crystal	system	functional	remark	result
gaseous CBr3I	name: tribromoiodomethane	ωB97M-V//ωB97X-D3(BJ)	not checked against measurements; the ion is at best metastable	adiabatic ionization energy (the cation is rearranged) 9.50 eV
gaseous IrF3(OH)	name: trifluoro(hydroxo)iridium	PBE0-D3(BJ)//ωB97X-D3(BJ)	not checked against measurements; a ground state's spin is unsure	adiabatic ionization energy 11.22 eV
gaseous Ni(Me-amd)	name: (N,N'-dimethylacetamidinato)nickel	ωB97M-V//ωB97X-D3(BJ)	not checked against measurements	adiabatic ionization energy 6.40 eV
gaseous (CF3)2C=CH2	name: hexafluoroisobutene	r2SCAN-D4//ωB97X-D3(BJ)	-	adiabatic ionization energy 11.07 eV